According to r²SCAN, triclinic Zr2Mg3Cs2S8 [P-1] has a formation energy per atom of -1.7 eV/atom.

According to HSE, monoclinic HgCdZn2S3Se [Pm] (ε_biax = +2.4% in the (001) plane, all other strains zero) (remark: without LO-TO splitting) has a top zone-centre optical mode of 288 cm^-1.

According to r²SCAN, CoAl2 [Fm-3m] has a softest optical mode frequency at q = 0 (negative if unstable) of 278.7 cm^-1.

At the GGA-PBEsol level, trigonal GaInPSb [P3m1] shows a mean atomic volume of 27 Å^3/atom.